When a lone F ad-atom on Al(110) is calculated with r2SCAN+rVV10 (remark: not checked against measurements), the ΔE_ads from the free atom (negative = exothermic) is -5.553 eV.

When the reaction N-H* + Sb(NMe2)3 → N-Sb(NMe2)2* + HNMe2 (first ligand exchange) on beta-Si3N4 (0001) surface, 6.0 NH2/nm² + 6.0 NH/nm² (1.50 nm² surface cell) is calculated with ωB97M-V//r2SCAN+rVV10 with a CCSD(T) cluster correction (remark: r2SCAN+rVV10 missed its lab check on barriers), the activation energy from the adsorbed state is 1.02 eV, the saddle-point energy relative to the separated reactants is 0.30 eV and the activation energy of the reverse reaction starting from the adsorbed products is 0.42 eV.